Computed values

Crystal & Symmetry & Case & Functional & Energy of formation [eV per atom] \\
\hline
Mo$_{3}$O$_{7}$Zn & R3 & - & r2SCAN & -1.97 \\
Zr4PtSi4 & C2/m & - & r2SCAN & -1.05 \\
RbNdTa2O6 & R-3m & - & r2SCAN & -2.74 \\
Ba2SiP4 & I-42d & - & LAK & -0.94 \\
ClGeN & Pca2$_{1}$ & no spin & r2SCAN+rVV10 & -0.62 \\
CuO$_{17}$Pb$_{6}$Ti$_{5}$ & P4mm & - & r2SCAN+rVV10 & -2.35 \\
Fe2Ga2VO8 & C2/m & - & r2SCAN+U & -2.04 \\
luzonite Ga$_{0.75}$Al$_{0.25}$As & - & - & r2SCAN & -0.49 \\
Br$_{4}$CuFe & P$\bar{4}$2c & - & r2SCAN+U+rVV10 & -0.56 \\
AgF$_{4}$Li & Pbcm & - & r2SCAN & -1.89 \\
O$_{5}$PtScTm & Cm & - & r2SCAN & -2.69 \\
BiRh$_{2}$Si$_{3}$ & P2$_{1}$/m & - & r2SCAN & -0.38 \\
Cs2ZnOF2 & Cmcm & - & r2SCAN & -2.29 \\
Cd$_{3}$Fe$_{4}$Ga$_{4}$MnS$_{16}$ & P1 & - & r2SCAN & -0.73 \\
InVTe3 & P21/m & - & HSE06+D3 & -0.52 \\
MgBe2N2 & P-3m1 & - & r2SCAN & -1.21 \\
InSnSiSb & P4/nmm & - & r2SCAN+rVV10 & 0.23 \\
half-Heusler BiPdSc & F$\bar{4}$3m & - & r2SCAN & -0.91 \\
LaSbTe$_{3}$ & P2$_{1}$ & - & r2SCAN+rVV10 & -0.99 \\
C$_{3}$Nb$_{2}$O$_{3}$Sc$_{4}$ & P$\bar{3}$m1 & - & r2SCAN & -2.01 \\
VFeAu & P4/nmm & - & PBEsol & -0.05 \\
Au$_{4}$Cu$_{2}$O$_{3}$ & Amm2 & - & r2SCAN & -0.34 \\
Ca$_{3}$La$_{2}$N$_{4}$ & C2/c & - & r2SCAN & -1.15 \\
GaNbO$_{6}$Ru & P2$_{1}$ & - & r2SCAN & -2.06 \\